Simulation summary

cerussite (lead carbonate) (space group Pnma, no. 62), (010) face, 5.2 Å thick film by DFT (PBE) => average nearest-neighbor distance ⟨d_NN⟩ 1.513 Å, film thickness t from the outermost nuclear positions 4.601 Å, minimum distance between any two atoms 1.258 Å
hafnium zirconium titanium oxide (HfZrTi2O8) (space group Imm2, no. 44), (100) face, 10.1 Å thick film by r2SCAN meta-GGA => average nearest-neighbor distance ⟨d_NN⟩ 1.920 Å, film thickness t from the outermost nuclear positions 9.280 Å, minimum distance between any two atoms 1.764 Å
(111)-oriented fcc gold surface, 16.8 Å thick film by DFT (PBE) => average nearest-neighbor distance ⟨d_NN⟩ 2.952 Å, film thickness t from the outermost nuclear positions 14.52 Å, minimum distance between any two atoms 2.952 Å
(010)-oriented Mg4Se3Te surface (space group Cm, no. 8), 4.3 Å thick film by DFT (PBEsol) => average nearest-neighbor distance ⟨d_NN⟩ 2.526 Å, film thickness t from the outermost nuclear positions 3.198 Å, minimum distance between any two atoms 2.493 Å
magnesium metatitanate (MgTiO3) (space group C2/m, no. 12), (100) face, 19.0 Å thick film by DFT (PBE) => average nearest-neighbor distance ⟨d_NN⟩ 1.871 Å, film thickness t from the outermost nuclear positions 18.88 Å, minimum distance between any two atoms 1.769 Å
VWN2 (space group Imm2), (100) surface, 4.2 Å film by DFT (PBE) => average nearest-neighbor distance ⟨d_NN⟩ 2.024 Å, film thickness t from the outermost nuclear positions 2.671 Å, minimum distance between any two atoms 1.988 Å
(110)-oriented cubic indium(III) phosphide surface (space group F-43m, no. 216), 10.3 Å thick film by DFT-LDA => average nearest-neighbor distance ⟨d_NN⟩ 2.505 Å, film thickness t from the outermost nuclear positions 8.688 Å, minimum distance between any two atoms 2.486 Å
BiSb3S3Te3 (space group Cm, no. 8), nanosheet, layer count 2 by PBE+D3(BJ) => average nearest-neighbor distance ⟨d_NN⟩ 2.848 Å, vertical height h between the lowest and highest atoms 16.85 Å, average interlayer spacing 9.656 Å